{"formula": "OH-terminated α-cristobalite SiO2(101), 4.9 single SiOH/nm²", "case": "reaction Ru(chd)(CO)3 → Ru(chd)(CO)2* + CO (neutral ligand's displacement; chd = 1,3-cyclohexadiene), A = 1.63 nm² per surface cell", "xc": "HSE06-D3(BJ)//r²SCAN+rVV10", "remark": "not checked against measurements", "activation energy with respect to the adsorbed reactant [eV]": 1.58, "saddle-point energy relative to the separated reactants [eV]": 0.87, "reverse barrier from the adsorbed products [eV]": 0.23, "overall kinetic barrier for reaction and desorption (largest cumulative climb between any state and a later one) [eV]": 1.58}
{"formula": "Si(100)-(2×1):H with one H per dimer atom", "case": "reaction TiBr4 → TiBr3* + Br* (opening one of the surface's Si-Si bonds), A = 1.18 nm² per cell", "xc": "HSE06-D3(BJ)//r²SCAN+rVV10", "remark": "r2SCAN+rVV10 missed its lab check on barriers", "energy barrier with respect to the adsorbed state [eV]": 1.26, "ETS − E(separated reactants) [eV]": 0.60}